DFT results

La6CoIrAu2 [P2_1/c, No. 14] was studied in DFT (r2SCAN), where its DOS(E_F) equals 0.99 per eV per atom.
Hf3Cu2Zn7 [R-3m, No. 166] was studied in DFT (r2SCAN), where its DOS(E_F) equals 0.47 per eV per atom.
Within r2SCAN+rVV10, BiHfSe [C2/m] is found to have a DOS(E_F) of 0.26 per eV per atom.
Within DFT (r2SCAN), V2NiGe [P2_1/m, No. 11] is found to have a DOS(E_F) of 0.57 per eV per atom.
Pt [I4/mmm] was studied in DFT (r2SCAN), where its DOS(E_F) equals 0.98 per eV per atom.
Ce2Ni5Zn2 [R-3m, No. 166] was studied in DFT (r2SCAN), where its DOS(E_F) equals 1.07 per eV per atom.
Within DFT (r2SCAN), ZrPd12Au6 [R-3, No. 148] is found to have a DOS(E_F) of 0.39 per eV per atom.
Nb3Co4Ga2 [P-3m1, No. 164] was studied in DFT (r2SCAN), where its DOS(E_F) equals 0.41 per eV per atom.
Within DFT (r2SCAN), MgIr2Al [P4/mmm, No. 123] is found to have a DOS(E_F) of 0.23 per eV per atom.
Within DFT (r2SCAN), Sc6GeTe2 [Pnma, No. 62] is found to have a DOS(E_F) of 0.64 per eV per atom.
Sr2CuAuSb2 [P-6m2] was studied in r2SCAN+rVV10, where its DOS(E_F) equals 0.023 per eV per atom.
Within DFT (r2SCAN), Ba2Sr3Si7 [P-62m, No. 189] is found to have a DOS(E_F) of 0.23 per eV per atom.
YTiFe10 [Pmmm, No. 47] was studied in DFT (r2SCAN), where its DOS(E_F) equals 0.55 per eV per atom.
Pd3Ag4Au [Immm, No. 71] was studied in DFT (r2SCAN), where its DOS(E_F) equals 0.30 per eV per atom.
TiV2PtN [P4/mmm, No. 123] was studied in DFT (r2SCAN), where its DOS(E_F) equals 0.37 per eV per atom.
Within DFT (r2SCAN), Pd5Bi4 [C2/m, No. 12] is found to have a DOS(E_F) of 0.46 per eV per atom.
Sr3ZnO [Pm-3m, No. 221] was studied in r2SCAN+rVV10, where its DOS(E_F) equals 0.75 per eV per atom.
Within DFT (r2SCAN), PdRhO2 [R-3m, No. 166] is found to have a DOS(E_F) of 0.15 per eV per atom.
Within DFT (r2SCAN), PtSbSe [P2_13, No. 198] is found to have a DOS(E_F) of 0.44 per eV per atom.
Within DFT (r2SCAN), U4FeGa12 [Im-3m, No. 229] is found to have a DOS(E_F) of 0.41 per eV per atom.
La3Ga2Al4 [C2/m, No. 12] was studied in DFT (r2SCAN), where its DOS(E_F) equals 0.50 per eV per atom.
Within DFT (r2SCAN), BaYCu2O5 [P4/mmm] is found to have a DOS(E_F) of 0.041 per eV per atom.
MgFe2Al9 [P6/mmm] was studied in DFT (r2SCAN), where its DOS(E_F) equals 0.31 per eV per atom.
NiPtZnAl [F-43m, No. 216] was studied in DFT (r2SCAN), where its DOS(E_F) equals 0.44 per eV per atom.